Simulation summary

SiO2(101) (α-cristobalite, 4.9 single silanols/nm²), band of the C-C stretch of CH bonded to two C and Hf (the lower in wavenumber of 2 such; one mode per cell) at the reacting site after the step O-Hf(C5H5)(NMe2)(OH)* + H2O → O-Hf(C5H5)(OH)2* + HNMe2 (earlier: HfCp(NMe2)3 binds at O-H and loses NMe2 as HNMe2, then H2O replaces the grafted group's NMe2 with OH, releasing HNMe2), supercell cross-section 1.6 nm²; PBEsol (remark: not checked against measurements; the product may have lower forms; rough, from few k-points); infrared intensity (per cell, summed over both in-plane directions): 0.2 km/mol
Si(110) with adsorbed H covering the rest of the surface, band of the bend of SiH bonded to three Si (4 modes per cell) beside the reacting site before the step AsH3(g) → AsH2* + H* (at two bonded surface atoms (bare Ge and bare Ge)), supercell cross-section 1.3 nm²; PBEsol (remark: not checked against measurements; rough, from few k-points); infrared intensity (per cell, summed over both in-plane directions): 1200 km/mol